Al$_{3}$Si$_{2}$Sr$_{3}$Zn (P$\bar{6}$2m, No. 189) was studied in rev-vdW-DF2 (remark: doubtful: it includes the strain energy of another functional's geometry), where its ΔH$_{f}$ equals -0.3 eV per atom.
Within revTPSS, D022 TaPd3 (I4/mmm) (+3% biaxial strain in the (001) plane, other dimensions held) is found to have a density of states within about 0.2 eV of the Fermi energy of 0.387 states/eV per atom, an avg. Fermi velocity v$_{F}$ of 5.038 10⁵ m/s, an energy difference ΔE with respect to the unstrained lattice of 41.22 meV/atom and a mean in-plane stress σ$_{∥}$ (positive = tensile) of 13.68 GPa.
WRu2In (P4/mmm) was studied in PET-OMat-S (machine-learned potential), where its bulk modulus equals 180 GPa.
Within GGA-PBEsol, CoGe$_{4}$Ni (R$\bar{3}$m, No. 166) (remark: without LO-TO splitting) is found to have a highest optical phonon frequency at Γ of 245 cm^-1.
BaSrPt2Ga2Sn4 (Amm2) was studied in PET-OMat-S (machine-learned potential) (remark: without LO-TO splitting), where its highest optical phonon frequency at Γ equals 188 cm^-1.
Within MACE-MPA-0 (machine-learned potential), delafossite CoO$_{2}$Pd (R$\bar{3}$m, No. 166) (+1.5% [1$\bar{1}$00] uniaxial strain, lateral dimensions fixed) is found to have an energy difference ΔE with respect to the unstrained lattice of 1.240 meV/atom and a uniaxial stress (tension positive) of 2.350 GPa.
Within GGA-PBEsol, Ba$_{3}$HfO$_{9}$TiZr (P3m1, No. 156) is found to have a ΔH$_{f}$ of -3.3 eV per atom.
TiMo2AlC2 (P63/mmc) was studied in r²SCAN, where its volume per atom equals 12 A^3/atom.
Within r²SCAN, GeIKO$_{6}$ (P312, No. 149) (uniaxially strained by +1.2% along [1$\bar{1}$00]) is found to have a volume per atom of 15 A^3/atom.
FeLiO$_{6}$Zr$_{2}$ (R3, No. 146) was studied in GGA-PBEsol, where its total magnetic moment per atom equals 0.5 Bohr magnetons per atom.
RbScTe$_{2}$ (R$\bar{3}$m, No. 166) was studied in DFT-LDA, where its hole effective mass (harmonic mean over directions) equals 0.251 m_0.
Br$_{4}$Te$_{4}$TiZr (C2, No. 5) was studied in r2SCAN+D3(BJ), where its ΔH$_{f}$ equals -1.1 eV per atom.
Hf4AlPC2 (P-6m2) was studied in HSE, where its density of states within about 0.2 eV of the Fermi energy equals 0.303 states/eV per atom, its G$_{VRH}$ equals 121.2 GPa, its aggregate Young's modulus Y (VRH) equals 290.9 GPa, its elastic stiffness constant C$_{11}$ equals 311.0 GPa, its elastic stiffness constant C$_{12}$ equals 75.25 GPa and its elastic stiffness constant C$_{13}$ equals 94.63 GPa.
TiRh4Al3 (P4/mmm) was studied in HSE (remark: without LO-TO splitting), where its highest optical phonon frequency at Γ equals 385 cm^-1.
Within r²SCAN, GePd$_{5}$ (C2/m, No. 12) is found to have a ΔH$_{f}$ of -0.3 eV per atom.
CdRh$_{2}$ (Fd$\bar{3}$m, No. 227) was studied in vdW-DF-cx, where its density of states within about 0.2 eV of the Fermi energy equals 1.231 states/eV per atom.